{"compound": "Si_Hf near the a-HfO2/a-InGaZn4O7 interface", "system": "5.4 Å from interface 1 in a-HfO2, coordinated by 7 O", "method": "HISS", "remark": "one site in one model; shallow levels aren't counted", "stable charge across the gap of amorphous InGaZn4O7 [e]": 0.00}